Calculated properties

According to r²SCAN+rVV10, a full inhibitor layer of thiophene (bound by thiophene → C4H4S*) on bare Ru(0001) surface (1.57 nm² cell, 2.5 molecules per nm²) (remark: this method missed its lab check on layers' densities and losses; a denser layer of further products may form) has a mean energy of reaction per molecule of -3.75 eV and a re-adsorption reaction energy of the least strongly bound molecule of -2.73 eV.

At the optB88-vdW//r²SCAN+rVV10 level, a full inhibitor layer of imidazole (bound by imidazole → C3H3N2* + ½ H2) on bare Mo(110) (1.54 nm² cell, 5.9 molecules per nm²) (remark: r2SCAN+rVV10 missed its lab check on layers' densities and losses) shows a mean energy of reaction per molecule of -1.69 eV and a re-adsorption reaction energy of the least strongly bound molecule of -0.55 eV.

According to r²SCAN+rVV10, a full inhibitor layer of 1,3-dimethylimidazol-2-ylidene (bound by IMe → C5H7N2* + ½ H2) on bare TiN(100) surface (1.78 nm² cell, 3.4 molecules per nm²) (remark: this method missed its lab check on layers' densities and losses) has a mean energy of reaction per molecule of -1.57 eV and a re-adsorption reaction energy of the least strongly bound molecule of -1.47 eV.

According to r²SCAN+rVV10, a full inhibitor layer of 2,2,6,6-tetramethyl-3,5-heptanedione (enol) (bound by Hthd → C11H19O2* + ½ H2) on bare W(110) surface (1.48 nm² cell, 1.3 molecules per nm²) (remark: this method missed its lab check on layers' densities and losses; this form may be reached only by further steps) has a mean energy of reaction per molecule of -3.71 eV and a re-adsorption reaction energy of the least strongly bound molecule of -3.73 eV.

At the r²SCAN+rVV10 level, a full inhibitor layer of bis(dimethylamino)dimethylsilane (bound by SiMe2(NMe2)2 + H* → SiC4H12N* + C2H7N) on a-Al₂O₃ slab with 7.2 surface OH per nm² (1.11 nm² cell, 1.8 molecules per nm²) (remark: this method missed its lab check on layers' densities and losses; one patch of a glass that a learned potential made; the full layer is bonded otherwise than a lone molecule; the slab has a lower form) shows a mean energy of reaction per molecule of -1.32 eV and a re-adsorption reaction energy of the least strongly bound molecule of -1.27 eV.

At the optB88-vdW//r²SCAN+rVV10 level, a full inhibitor layer of aniline (bound by aniline → C6H6N* + ½ H2) on bare Cu(111) surface (1.48 nm² cell, 5.4 molecules per nm²) (remark: r2SCAN+rVV10 missed its lab check on layers' densities and losses; the full layer is unfavourable at 200 °C and 100 Pa) shows a mean energy of reaction per molecule of -0.22 eV and a re-adsorption reaction energy of the least strongly bound molecule of 0.06 eV.

According to HSE06-D3(BJ)//r²SCAN+rVV10, a full inhibitor layer of butyltrihydroxysilane (bound by Si(nBu)(OH)3 → SiC4H11O3* + H*, opening a bond of the surface) on methylated amorphous SiO2 (a model of SiOCH), with 2.8 Si-CH3 and 1.4 OH per nm² (1.45 nm² cell, 2.8 molecules per nm²) (remark: r2SCAN+rVV10 missed its lab check on layers' densities and losses; one patch of a glass that a learned potential made; the slab may have a lower form) has a mean energy of reaction per molecule of -1.70 eV and a re-adsorption reaction energy of the least strongly bound molecule of -1.63 eV.

At the r²SCAN+rVV10 level, a full inhibitor layer of 1-hexyne (bound by BuCCH + OH* → C6H9* + H2O) on a-HfO₂ slab with 6.7 surface OH per nm² (1.19 nm² cell, 5.0 molecules per nm²) (remark: this method missed its lab check on layers' densities and losses; one patch of a glass that a learned potential made; the full layer is unfavourable at 200 °C and 100 Pa) shows a mean energy of reaction per molecule of 0.74 eV and a re-adsorption reaction energy of the least strongly bound molecule of 0.89 eV.

At the optB88-vdW//r²SCAN+rVV10 level, a full inhibitor layer of aniline (bound by aniline + OH* → C6H6N* + H2O) on a-WO₃ surface (4.1 OH nm⁻²) representing the native oxide of tungsten (1.46 nm² cell, 2.7 molecules per nm²) (remark: r2SCAN+rVV10 missed its lab check on layers' densities and losses; one patch of a glass that a learned potential made; this layer may not form) shows a mean energy of reaction per molecule of -0.15 eV and a re-adsorption reaction energy of the least strongly bound molecule of 0.02 eV.

According to optB88-vdW//r²SCAN+rVV10, a full inhibitor layer of butanal (bound by butanal + H* → C4H9O*) on β-Si₃N₄(0001) surface with OH and NH densities of 6.0 and 6.0 nm⁻², respectively (1.50 nm² cell, 6.0 molecules per nm²) (remark: r2SCAN+rVV10 missed its lab check on layers' densities and losses; the slab has a lower form; this layer may not form) has a mean energy of reaction per molecule of -0.72 eV and a re-adsorption reaction energy of the least strongly bound molecule of -0.49 eV.

At the ωB97M-V//r²SCAN+rVV10 level, a full inhibitor layer of butanal (bound by butanal + H* → C4H9O*) on hydroxylated monoclinic ZrO2(-111), with 4.5 bridging OH per nm² (1.33 nm² cell, 3.0 molecules per nm²) (remark: r2SCAN+rVV10 missed its lab check on layers' densities and losses) shows a mean energy of reaction per molecule of -1.51 eV and a re-adsorption reaction energy of the least strongly bound molecule of -1.44 eV.

At the r²SCAN+rVV10 level, a full inhibitor layer of trimethoxy(propyl)silane (bound by Si(nPr)(OMe)3 + H* → SiC5H13O2* + CH4O) on a-Ta₂O₅ slab with 4.7 surface OH per nm² (1.27 nm² cell, 1.6 molecules per nm²) (remark: this method missed its lab check on layers' densities and losses; one patch of a glass that a learned potential made; the slab has a lower form) shows a mean energy of reaction per molecule of -1.16 eV and a re-adsorption reaction energy of the least strongly bound molecule of -1.05 eV.

According to r²SCAN+rVV10, a full inhibitor layer of acetylacetone (enol) (bound by Hacac + OH* → C5H7O2* + H2O) on wurtzite CoO(0001) with 5.7 bridging OH per nm² (a model of cobalt's native oxide) (1.40 nm² cell, 2.8 molecules per nm²) (remark: this method missed its lab check on layers' densities and losses) has a mean energy of reaction per molecule of -0.85 eV and a re-adsorption reaction energy of the least strongly bound molecule of -0.66 eV.